First-principles data

compound  symmetry  system  method  remark  result  observed
Ge2STe  Pmc2_1, #26  -  GW (G₀W₀@PBE)  -  computed band gap 1.19 eV  -
gallium selenide  -  atomically thin sheet, 2L, θ = 180°, Se atop Se  HSE06@PBE  -  electron affinity χ 3.58 eV  -
niobium diselenide  -  atomically thin sheet  PBE+D3(BJ)  -  unit cell dimension a 3.429 Å; mean nearest-neighbour distance 2.599 Å; geometric thickness (center to center of the outermost atoms) 3.367 Å  -
CsSnClI2  Pmmm, #47  -  AM05  -  hole effective mass (harmonic mean over directions) 0.368 m₀  -
TaNbC2  P-6m2  -  MACE-MPA-0 (machine-learned potential)  -  isotropic shear modulus μ (Hill approximation) 84.26 GPa; E_VRH 231.9 GPa; elastic constant C11 454.7 GPa; elastic constant C12 229.3 GPa; elastic constant C13 209.8 GPa; elastic constant C33 612.1 GPa  -
TaMoN2  P-6m2  -  rSCAN  -  density of states within about 0.4 eV of the Fermi energy 0.427 states/eV per atom  -
Pt2GeSi  Pmc2_1, #26  -  revPBE  -  computed band gap 0.00 eV  -
NbNBr  -  atomically thin sheet  PET-OMAD-S (machine-learned potential)  doubtful: it includes the strain energy of another functional's geometry  E_f -0.78 eV/atom  -
MoWB4  P-6m2  2 + 2 superlattice  DFT-r2SCAN  -  computed band gap 0.00 eV  -
Mg2SeS  P4/mmm, #123  1/1 SL  DFT-PBEsol  -  V/N 18.8 A^3/atom  -
ZrMoN2  P-6m2, #187  -  DFT-PBE  -  computed band gap 0.00 eV  -
MgSO  R3m, #160  -  MACE-MPA-0 (machine-learned potential)  -  V/N 14.4 A^3/atom  -
LiBiSn2O6  R3, #146  -  DFT-r2SCAN  -  E_f -1.70 eV/atom  -
TaSSe  -  atomically thin sheet  DFT (LDA)  doubtful: it includes the strain energy of another functional's geometry  E_f -0.97 eV/atom  -
GeBiSbS4  -  atomically thin sheet, parallel bilayer, S-on-S stacking  rev-vdW-DF2  -  binding energy per unit area between the two layers 0.201 J/m²  -
InGaS2  -  atomically thin sheet, two stacked monolayers, same orientation, sulfur over hollow sites  rVV10  doubtful  valence band maximum below the vacuum level 6.45 eV  -
ScInGaN3  Cm, #8  -  PET-OMat-S (machine-learned potential)  -  incompressibility 139 GPa  -
Cd2SSe  P-4m2, #115  -  DFT-PBEsol  -  V/N 26.5 A^3/atom  -
ZrSSe  -  atomically thin sheet, bilayer, one layer rotated by 180°, Se directly above Zr  DFT (LDA)  -  electron affinity χ 5.44 eV  -
wurtzite aluminum arsenide  -  -  PBE+D3  -  hole effective mass (harmonic mean over directions) 0.302 m₀  -
C15 MgZn2  Fd-3m, #227  -  DFT-PBEsol  doubtful: it includes the strain energy of another functional's geometry  E_f -0.13 eV/atom  MgZn2 (MgZn2 type (C14), P63/mmc): formation enthalpy = -32.7 kJ/mol (298 K)
indium monosulfide  -  atomically thin sheet, bilayer, one layer rotated by 180°, S directly above In  DFT (LDA)  -  electron affinity χ 5.09 eV  -
GeSb2Se4  -  atomically thin sheet  rev-vdW-DF2  doubtful  electron affinity χ 4.98 eV  -
InSbTe3  -  atomically thin sheet  PBE+D3  doubtful  valence band maximum below the vacuum level 4.60 eV  -